First-principles data

According to DFT-PBEsol, the (010) face of CoNiGe<sub>2</sub> (Pmc2<sub>1</sub>, #26) (11.7-Å-thick slab) has a computed band gap of 0.00 eV.